Calculated properties

1. Sc<sub>3</sub>RhIn<sub>3</sub>Sn<sub>2</sub> (10-10) (P-62m), 12.7 Å slab: r2SCAN+SOC electronic DOS in a window of about ±0.2 eV centered on the Fermi energy 0.471 states/eV per atom
2. VPt<sub>8</sub> (I4/mmm): DFT-r2SCAN density ρ 19.87 g/cc, mean NN distance 2.704 Å, a-axis lattice constant 8.331 Å, unit cell dimension c 3.881 Å, average nearest-neighbor distance around Pt (CN = 12) 2.773 Å
3. BaSbO<sub>2</sub>Cl (1 0 0) (Cmcm), 11.6 Å slab: DFT-r2SCAN surface formation energy 0.84 J/m²
4. Hf2Zr2MoWIr2 (P-4m2): r2SCAN+SOC cell volume per atom 17.7 A^3/atom
5. Zn<sub>2</sub>HfSnO<sub>6</sub> (P2<sub>1</sub>/c): LAK conduction-band effective mass 0.30 m₀
6. CaCu<sub>2</sub>S<sub>2</sub> (11-20) (P-3m1), 15.4 Å slab: DFT-PBEsol VBM depth below vacuum 3.98 eV
7. YbPb (1 0 1) (P4/mmm), 8.3 Å slab: DFT-r2SCAN surface formation energy 0.62 J/m²
8. SrLaAgSTe<sub>2</sub> (0 1 0) (Cmcm), 7.2 Å slab: HISS conduction band minimum below the vacuum level 2.66 eV
9. Nb6Mo5Ge (C2/m), neutral Ge-on-Mo antisite (site 2 of 3), 24-atom cell: DFT-r2SCAN mean outward relaxation of the nearest neighbours around the defect 0.050 Å, maximum atomic displacement in the host lattice 0.092 Å
10. Cs2OsO2F4 (I4/mmm), S substituting for O, 1 in 8: MS1 (remark: doubtful) calculated largest gap near E<sub>F</sub> 1.171 eV
11. Heusler ScNi<sub>2</sub>Al, Cu atom occupying a Ni lattice site, sublattice concentration 1/16: DFT-PBEsol ΔE<sub>sub</sub> 0.48 eV
12. ZrBrCl, Se atom occupying a Cl lattice site in a sheet, 25% Se-doped: DFT (LDA) (remark: doubtful) net spin magnetisation per cell 0.000 μ_B, largest local magnetic moment (spin contribution) 0.000 μ_B
13. Si<sub>5</sub>C<sub>3</sub> (I-42m): PET-OMAD-S+D3(BJ) (machine-learned potential) cell volume per atom 12.1 A^3/atom
14. Y<sub>8</sub>Al (1 0 0) (I4/mmm), 10.4 Å slab: DFT-r2SCAN (remark: doubtful: it includes the strain energy of another functional's geometry) surface formation energy 1.06 J/m²
15. BaIr (P6<sub>3</sub>/mmc), neutral Ir vacancy (site 1 of 2), supercell of 32 atoms: DFT-r2SCAN electronic DOS in a window of about ±0.4 eV centered on the Fermi energy 1.104 states/eV per atom
16. Mo<sub>2</sub>Se<sub>3</sub>Te (C2/m), free-standing 2D crystal, 2L: PET-OMat-S+D3(BJ) (machine-learned potential) cleaving energy 0.60 J/m²